Computed values

With r2SCAN, we obtain for ScMnGa [P4122, #91] a density of 5.52 g/cm³, a cohesive energy per atom of 3.83 eV/atom and a total DOS at the Fermi energy of 0.78 per eV per atom.